DFT results

[PBEsol, with the gap widened to HSE06's] TmTh2Pt2AgSn3 (space group P3m1), carriers: holes (remark: 4f levels left out): ion-clamped dielectric constant (Eg increased to the HSE06 value) = 25.1, static permittivity εs (HSE06-corrected band gap) = 27.1
[r2SCAN] Sr2AlRhO6 (space group P63/mmc), (10-12) surface: specific surface energy = 1.2 J/m²
[r2SCAN+rVV10, Reuss's bound at 300 K] AlSb: r2SCAN Reuss-averaged bulk modulus at 300 K = 56.3 GPa; vs measured: bulk modulus 58.2 GPa (zincblende)
[phonons alone in r2SCAN, at 300 K] orthorhombic Y3SiSe2 (space group Immm): mean free path of conduction electrons at 300 K with the r2SCAN meta-GGA = 11.9 nm